Calculated properties

compound; space group; system; functional; remark; result
MgCN2; R-3m; -3% uniaxial strain along [0001]; r²SCAN+rVV10; -; theoretical band gap 4.5 eV
KBe4As3; P4/mmm; -; optPBE-vdW; -; volume 18 Å³ per atom
MnCu2Ga; Fm-3m; I4/mmm symmetry prior to optimization; LDA+SOC; doubtful: it includes the strain energy of another functional's geometry; energy relative to the Fm-3m structure 0.90 meV/atom
Sr2SnO4; P42/ncm; -; PET-OMAD-S (machine-learned potential); -; volume 15 Å³ per atom
Sc4P2SbAsO16; Immm; -2.4% uniaxial deformation along [010]; r²SCAN; -; "median energy of the optical transitions 9.402 eV; energy relative to the unstrained cell 7.672 meV/atom; uniaxial stress, positive in tension -9.784 GPa"
Mg3SSe2; Immm; -; GGA-PBEsol; -; volume 19 Å³ per atom
Ti3ZnN2; P63/mmc; -; PET-MAD-S 1.6 (machine-learned potential); -; bulk modulus 161 GPa
SrCuZnAs2; C2; -; r²SCAN; -; "density 5.931 g/cm³; mean distance to the nearest neighbour 2.642 Å; lattice constant a 5.720 Å; lattice constant b 17.09 Å; lattice constant c 6.910 Å; β of the conventional cell 114.3 °"